DFT results

According to DLPNO-CCSD(T)/CBS//B3LYP-D4 plus ωB97M-V/SMD solvation, the splitting of SiF3-H at the Si-H bond by F⁻ under aqueous conditions (associative pathway, 3 additional explicit waters, etchant concentration 1 mol/L) (remark: this method missed its lab check) has an activation free energy at 25 °C (largest rise from the reactants or any earlier minimum) of 88.3 kJ mol⁻¹ and a log10 of the Eyring rate constant per bond (s⁻¹) at 25 °C and 1 M etchant of -2.7.

At the r²SCAN-D4/SMD//B3LYP-D4 level, the aqueous cleavage of the Si-O bond of Si(OH)2-O in the ring Si(OH)2O(Si(OH)2O)2 (a cluster model of strained SiO2) by acid hydrolysis with H3O⁺ (3 further explicit waters, etchant at 1 mol/L, associative path) (remark: this method missed its lab check; probably too high, as the hydronium must stay beside the bond) shows an activation free energy at 25 °C (largest rise from the reactants or any earlier minimum) of 86.0 kJ mol⁻¹ and a log10 of the Eyring rate constant per bond (s⁻¹) at 25 °C and 1 M etchant of -2.3.

According to r²SCAN, planar-constrained hexagonal h-AlN with 25% of the cations replaced by Zn and 12.5% by V (cell and ions relaxed to zero stress, single Al30Zn12V6N48 SQS cell) (remark: not checked against measurements) has an energy difference from the wurtzite phase, E − E_wurtzite of 193.0 meV per formula unit.

At the RPBE ΔSCF on r²SCAN+rVV10 geometries level, a C atom (bonded to H, 2 C and Co, and to Ti of the surface; C-C 1.45 Å, C-Co 2.00 Å, C-surface Ti 2.45 Å) of intact adsorbed CoCp2 on bare (001) surface of C54-TiSi2 (adsorption density 0.64 nm⁻²) (remark: not checked against measurements; the thin slab distorts; the surface is metastable, as it has a lower form; partly dissociated, with a bond stretched by over 18%) shows a C 1s BE shift from C with 4 bonded H neighbors in CH4 vapor (WF of the adsorbate-free surface added) of -2.89 eV.